Compound	Symmetry	Case	Functional	Remark	Result
O interstitial near the interface between Al2O3 and Ga-terminated GaAs(001)	-	1.0 Å into the amorphous Al2O3 from interface 2, the lower cation-terminated (001) face of GaAs against Al2O3, bonded to 1 Al + 2 Ga at charge +2, bonded to 1 Al + 2 Ga at charge -2	HSE06	one site in one model; includes a wider rearrangement of the stack; the defect moves or rebonds away from this site; not converged with the cell's size; its depth differs with its charge; this method missed its lab check; includes rebonding	ΔQ (+2/0) 36.8 amu^½ Å
CH3CHOH coadsorbed with EtCp on Mo(110) (EtCp preadsorbed at 2.3 nm⁻²)	-	1.75 nm² cell	rev-vdW-DF2	this method missed its lab check on clean surfaces; the clean surface's cell may differ in width	change in E_ads with respect to the pristine surface (positive = less strongly bound) 0.34 eV
amorphous HfO2/monolayer WSe2 stack	-	O atom (bonded to 4 Hf at 2.11 to 2.27 Å; 2.6 Å from the defect's centre; 5.0 Å into the amorphous HfO2 from the interface) at an O vacancy (charge 0; 6.4 Å into the amorphous HfO2 from the interface) in a stack	r2SCAN ΔSCF on HSE06+D3(BJ) geometries	atoms' shifts narrowly missed their lab check; one small model of the interface	O 1s BE shift vs. the same atom without the defect -0.07 eV
β-Ga2O3	No. 12	defect pair of nitrogen incorporated on the oxygen sublattice and an oxygen-site vacancy, on the O site with 4 Ga neighbours at a mean 2.01 Å and the O site with 3 Ga neighbours at a mean 1.87 Å, net spin 1 μB at charge +2 and 0 μB at charge +1, in a metastable form at charge +1	DD-r2SCAN	the host also self-traps holes; such values missed their lab check	photoluminescence linewidth at 0 K for recombination of a valence-band hole with the defect in charge state +1 0.56 eV
polar orthorhombic HfO2	No. 29	defect pair of fluorine incorporated on the oxygen sublattice and scandium incorporated on the hafnium sublattice, charge +1, spin 1/2, on the O site with 3 Hf at a mean 2.10 Å, about C1 symmetry, nucleus: O with 4 Hf at 2.14 to 2.24 Å, 2.69 Å from the atom with the most spin	r2SCAN on HSE06 geometries	a lower, rearranged state exists; the electron may be partly the host's own; in a test radical the isotropic part was over 25% off the all-electron value	a_iso(¹⁷O) -2.87 MHz; anisotropic ¹⁷O hyperfine coupling constant b (A∥ = a + 2b) -4.44 MHz
surface step CH2C* + O* → CHC* + OH* on the (100) face of iridium	-	-	optB88-vdW//rev-vdW-DF2	not checked against measurements	reaction energy at infinite separation of the adsorbed species -0.34 eV
diamond(110) covered with H	-	reaction CH3(g) + H* → CH4(g) (abstraction by a radical) at a surface C atom, 1.07 nm² cell	HSE06-D3(BJ)//r2SCAN+rVV10	not checked against measurements	binding energy before reaction (negative if bound) -0.15 eV; reaction energy ΔE, separated reactants → separated products -0.48 eV; reaction energy from separated reactants to adsorbed products, before desorption -0.64 eV; product desorption energy 0.17 eV
HCOOH* → COOH* + H* on Ru(0001) with 0.6 p-cymene molecules per nm² preadsorbed	-	1.59 nm² cell, cymene: p-cymene	RPBE//rev-vdW-DF2	any barrier to entering the layer is left out	E_a,app (from the gas-phase reactant) 0.40 eV
AlH(CH3) adsorbed on Al-terminated RuAl(100) precovered with 13.0 F per nm²	-	1.07 nm² cell	r2SCAN+rVV10//rev-vdW-DF2	the same calculation in rev-vdW-DF2 missed its lab check on clean surfaces; a bond is so stretched that an adsorbate may be little more than its pieces; the layer rearranges into a higher form than its reference, and a lower one may exist	ΔE_form with Al(s) and CH4(g) as reference states -3.17 eV
clean Co(0001) surface	-	O atom (bonded to C, and to 2 Co of the surface) of intact adsorbed tricarbonyl(1,3-cyclohexadiene)ruthenium, coverage 1.19 per nm²	RPBE ΔSCF on r2SCAN+rVV10 geometries	not checked against measurements	core-level O 1s binding-energy shift (relative to O bonded to C in gaseous Ru(chd)(CO)3, after adding the adsorbate-free surface's work function) -2.75 eV
SiO2 on Si(001)	-	O atom (bonded to 2 Si at 1.62 to 1.65 Å with an angle of 129°; 1.5 Å from the defect's centre; 1.9 Å into the amorphous SiO2 from the interface) at a regular Si-Si bond with added 2 H (charge 0; 1.2 Å into the amorphous SiO2 from the interface) in a stack	HSE06	one small model of the interface	q_O (IAO, ground state) -0.92 e
amorphous InGaZnO4 with an amorphous Al2O3 overlayer	-	O atom (bonded to 1 H at 0.96 Å, 1 In at 2.14 Å and 1 Zn at 2.26 Å; bonded to the added H; 4.7 Å into the amorphous InGaZnO4 from the interface) at C on O's site with added H (charge +5; 2.7 Å into the amorphous InGaZnO4 from the interface) in a stack	HSE06 ΔSCF	atoms' shifts narrowly missed their lab check; one small model of the interface; includes a wider rearrangement of the stack; atoms move off their sites	O 1s BE shift vs. the same atom without the defect 2.31 eV
the reaction Si2H6* → 2 SiH3* on Si-terminated CoSi2(111) precovered with 6.3 CH2CHCH2 per nm²	-	1.12 nm² cell	harmonic transition-state theory on rev-vdW-DF2	this method missed its lab check on clean surfaces' barriers; the surface itself rearranges; the layer rearranges into a higher form than its reference, and a lower one may exist; the search may have missed a lower arrangement of the layer; no saddle, and the path may rise further	log10 of the reverse rate constant in s⁻¹ at 300 °C, per site at unit coverages 1.6
Nb segregant at the Ti-terminated Cu(111)/TiN(111) coincidence interface	-	substituting on the most compressed Cu site, one solute atom per 0.66 nm², matched at 4:3 surface cells, rotated by 30°, TiN strained by -2.4% and -2.4%	r²SCAN	not checked against measurements; an idealized interface, with no sites tried inside the TiN	impurity segregation energy with respect to the substitutional position in bulk Cu (negative = attractive) -0.18 eV
Si3H8* → SiH3SiHSiH3* + H* step on Si-terminated t-MoSi2(112) at a N(CH3)2 precoverage of 4.0 nm⁻²	-	1.24 nm² cell	RPBE//rev-vdW-DF2	-	reverse activation energy relative to the separately adsorbed products 1.28 eV; E_a,app (from the gas-phase reactant) 2.66 eV; transition-state energy relative to that on the clean surface, both referenced to the gas phase 1.95 eV
gas-phase abstraction Si(CH3)3(N(CH3)2) + Br → Si(CH3)3(N(CH2)(CH3)) + HBr	-	-	PW6B95-D3(BJ)//ωB97X-D3(BJ)	-	298 K reaction enthalpy 10.0 kJ mol⁻¹
clean Si(111)-(2×2) with adatoms	-	reaction GeH3CH3(g) → GeH2CH3* + H* (dissociative adsorption; GeH2CH3 goes to the Si rest atom and H to the Si adatom) at an adatom and the nearest rest atom (bare Si and bare Si), 1.54 nm² cell	transition-state theory on r2SCAN+rVV10	this method missed its lab check on barriers	base-10 logarithm of the per-site rate (s⁻¹, per free site) of barrier crossing from the gas at 1 Torr and 400 °C -1.4; base-10 logarithm of the per-site rate (s⁻¹, per free site) of barrier crossing from the gas at 1 Torr and 600 °C -0.5; base-10 logarithm of the per-site rate (s⁻¹, per free site) of barrier crossing from the gas at 1 Torr and 800 °C 0.1; base-10 logarithm of the per-site rate (s⁻¹, per free site) of barrier crossing from the gas at 1 Torr and 1000 °C 0.5; log10 of the surface reaction rate constant in s⁻¹, starting from the adsorbed state, at 400 °C 6.5; log10 of the surface reaction rate constant in s⁻¹, starting from the adsorbed state, at 600 °C 7.7
amorphous In-Zn oxide (In:Zn = 1:3)	-	H atom (neighbours Zn at 1.59 Å (which has 3 O), Zn at 1.72 Å (3 O); nearest O at 2.42 and 2.46 Å) at interstitial H (charge -1; as H on metal; nearest metals Zn at 1.6 Å, Zn at 1.7 Å, In at 3.0 Å, Zn at 3.0 Å and In at 3.1 Å)	HSE06 on r2SCAN geometries	such values missed their lab check, which had only other elements; a learned potential made the glass; the structure isn't a minimum in HSE06; usually not the lowest form at this charge; the sign means little, as η is near 1	²H quadrupole coupling C_Q (eQV_zz/h) 0.049 MHz; quadrupole asymmetry parameter η 0.95
Si–N bond cleavage in Si(CH3)(NH2)2-NHSiH3 (SiCN cluster model) by two HF molecules in aqueous solution	-	3 further explicit waters, etchant at 1 mol/L, its parts already together, an alternative to the lowest path found, associative path	PBE0-D3(BJ)/SMD//B3LYP-D4	this method missed its lab check; ωB97M-V's Si-N barriers are far below those from measured etch rates	maximum Gibbs energy rise from the reactants or any minimum to a later transition state at 25 °C 42.3 kJ mol⁻¹
tetragonal TiSrO3	-	osmium incorporated on the titanium sublattice, charge -1, spin 1/2, about C4h symmetry, nucleus: O with 1 Ti at 1.85 Å, 1 Os at 2.02 Å and 4 Sr at 2.77 to 2.80 Å, 2.02 Å from the atom with the most spin, mean of 2 alike	PBEsol on HSE06 geometries	some of the distortion may be the host's own	a_iso(¹⁷O) -0.18 MHz; anisotropic ¹⁷O hyperfine coupling constant b (A∥ = a + 2b) 0.61 MHz; e²qQ/h for ¹⁷O -2.93 MHz; atomic spin population (Voronoi partitioning) 0.007 electrons
α-Al2O3	R-3c	Ge on Al's site next to Hf on Al's site, charge -1, spin 1/2, about C3 symmetry	r2SCAN on HSE06 geometries	-	spin population summed over all Al atoms 0.02 electrons; spin population summed over all Ge atoms 0.44 electrons; spin population summed over all Hf atoms 0.15 electrons; spin population summed over all O atoms 0.40 electrons
bare (0001) face of beta-Si3N4	-	C atom (in C10H29N5Ta; bonded to 2 H and N, and to Si of the surface) of reacted Ta(NMe2)5 (split into C8H23N4Ta (on N and Si), H (on N) and C2H6N (on Si)), coverage 0.67 per nm²	r2SCAN ΔSCF on r2SCAN+rVV10 geometries	not checked against measurements; the surface is metastable, as it has a lower form; other products may be lower	core-level C 1s binding-energy shift relative to C bonded to 3 H and N in gaseous Ta(NMe2)5 -0.42 eV; initial-state part of the C 1s shift (relative to C bonded to 3 H and N in gaseous Ta(NMe2)5) 1.16 eV; final-state (screening) part of the C 1s shift (relative to C bonded to 3 H and N in gaseous Ta(NMe2)5) -1.58 eV
second intermediate in the aqueous cleavage of the Si-Si bond of SiH2(OH)-SiH3 (a cluster model of silicon) by water (helped by NH3)	-	3 further explicit waters, etchant at 1 mol/L, associative path; at this point: with the bond broken and a new group on the center	ωB97M-V/SMD//B3LYP-D4	-	IAO charge on the central Si atom 1.35 e; partial charge on the leaving silicon from intrinsic atomic orbital analysis -0.25 e
wurtzite GaN	-	defect pair of manganese incorporated on the gallium sublattice and phosphorus incorporated on the nitrogen sublattice, charge +1, Cs but nearly C3v symmetry, local vibrational mode: the 3rd highest of 3, in a phonon gap	r²SCAN	its lab check passed, but had no case like this	harmonic vibrational frequency 433 cm^-1